Simulation summary

4H-SiC, C$_{\mathrm{i}}$-O$_{\mathrm{i}}$ pair, 4H polytype, charge +1, spin 1/2, about Cs symmetry, nucleus: C with 4 Si at 1.79 to 1.91 Å, 2.85 Å from the atom with the most spin, mean of 2 alike / r2SCAN on HSE06 geometries (remark: in a test radical the isotropic part was over 25% off the all-electron value) / carbon-13 contact hyperfine coupling: 26.2 MHz / dipolar ¹³C hyperfine coupling constant T (A∥ = a$_{iso}$ + 2T): 3.36 MHz